## La2CuTe (space group Cmcm)
r2SCAN+rVV10 results
N(E<sub>F</sub>) with SOC: 0.63 per eV per atom

## Ni<sub>2</sub>IrCu (space group Pmm2)
r2SCAN meta-GGA results
N(E<sub>F</sub>) with SOC: 1.07 per eV per atom
cohesive energy E<sub>c</sub> including the spin-orbit interaction: 4.81 eV atom⁻¹